Calculated properties

The ligand transfer F* + AlH(CH3)2 → H* + AlF(CH3)2, which hands H to a top Hf atom (originally bonded to 6 F) on (100) facet of HfF4 (cell area 1.52 nm²) was studied in r²SCAN+rVV10, where its zero-point correction to the activation barrier (from the adsorbed state) equals -0.03 eV, its zero-point correction to the transition-state energy (relative to the separated reactants) equals 0.09 eV, its zero-point correction to the adsorption energy before reaction equals 0.12 eV and its zero-point correction to the reaction energy (from the separated reactants to the separated products) equals 0.01 eV. The reaction O-H* + O-P(NMe2)2* → (O)2P(NMe2)* + HNMe2 (later ligand exchange; following O-H* + P(NMe2)3 → O-P(NMe2)2* + HNMe2; the grafted P is bonded to one O of the surface) on amorphous SiO2 with a surface OH density of 4.1 nm⁻² (simulation cell of area 1.45 nm²) was studied in r²SCAN+rVV10 (remark: one patch of a glass that a learned potential made), where its zero-point correction to the activation barrier equals -0.01 eV and its zero-point correction to the reaction energy (to the separated products) equals -0.03 eV. The reaction H2O(g) → OH* + H* (dissociative adsorption) at two atoms of one trimer (bare As and bare As) on clean InAs(111)B-2×2 (1.92 nm² cell) was studied in r²SCAN+rVV10, where its zero-point correction to the activation barrier (from the adsorbed state) equals -0.01 eV, its zero-point correction to the transition-state energy (relative to the separated reactants) equals 0.04 eV, its zero-point correction to the adsorption energy before reaction equals 0.05 eV and its zero-point correction to the reaction energy (from the separated reactants to the product) equals -0.01 eV. The etch step CH2F2(g) → CH2F (on 1 Si) + F (on 1 Si) (CH2F2 breaking its C-F bond) on bare Si(111)-(2×2) with adatoms and rest atoms (cell area 1.54 nm²) was studied in r²SCAN+rVV10, where its zero-point correction to the activation barrier (from the adsorbed state) equals -0.03 eV, its zero-point correction to the transition-state energy (relative to the separated reactants) equals -0.02 eV, its zero-point correction to the adsorption energy before reaction equals 0.02 eV and its zero-point correction to the reaction energy (from the separated reactants to the product) equals 0.02 eV. Within r²SCAN+rVV10, the etch step (*Ge)2(*GeH)Ge(OH) + H2O(g) → (*Ge)2Ge(OH)2 + *GeH2 (H2O breaking the Ge-Ge dimer bond) on Ge(100)-(2×1) surface with one OH and one H per dimer (all OH on the same side of the dimer row) (at the Ge coordinated before reaction to one O (1.80 Å) and three Ge (2.44, 2.45, 2.51 Å), the 2.51 Å bond breaking, 1.28 nm² cell) is found to have a zero-point correction to the activation barrier (from the adsorbed state) of -0.03 eV, a zero-point correction to the transition-state energy (relative to the separated reactants) of 0.07 eV, a zero-point correction to the adsorption energy before reaction of 0.1 eV and a zero-point correction to the reaction energy (from the separated reactants to the product) of 0.00 eV. Within r²SCAN+rVV10, the reaction GeH4(g) + NH2* → NH(GeH3)* + H2(g) (exchange with a surface group; the two bonds swap partners) at a surface Ga atom on H-terminated GaN(0001) apart from the reaction site (H-covered to 0.75 monolayer, next to an H-covered Ga, 1.05 nm² periodic surface cell) (remark: the surface rearranged as it relaxed) is found to have a zero-point correction to the activation barrier (from an intermediate) of -0.16 eV, a zero-point correction to the transition-state energy (relative to the separated reactants) of -0.09 eV, a zero-point correction to the adsorption energy before reaction of 0.04 eV and a zero-point correction to the reaction energy (from the separated reactants to the separated products) of -0.20 eV. Within r²SCAN+rVV10, the reaction Si2H6(g) → SiH3* + SiH3* (dissociative adsorption; SiH3 goes to the In atom and SiH3 to the P atom) at two bonded surface atoms (bare In and bare P) on clean (2×2)-reconstructed InP(111)A surface (surface supercell of 1.80 nm²) is found to have a zero-point correction to the activation barrier (from the adsorbed state) of -0.03 eV, a zero-point correction to the transition-state energy (relative to the separated reactants) of 0.00 eV, a zero-point correction to the adsorption energy before reaction of 0.03 eV and a zero-point correction to the reaction energy (from the separated reactants to the product) of 0.04 eV. The reaction O-H* + SiH3(NiPr2) → O-SiH3* + HNiPr2 (first ligand exchange) on hydroxylated MgO(111), with 13.1 bridging OH per nm² (simulation cell of area 0.91 nm²) was studied in r²SCAN+rVV10, where its zero-point correction to the activation barrier (from the adsorbed state) equals -0.05 eV, its zero-point correction to the transition-state energy (relative to the separated reactants) equals -0.04 eV, its zero-point correction to the adsorption energy before reaction equals 0.01 eV and its zero-point correction to the reaction energy (from the separated reactants to the separated products) equals 0.05 eV.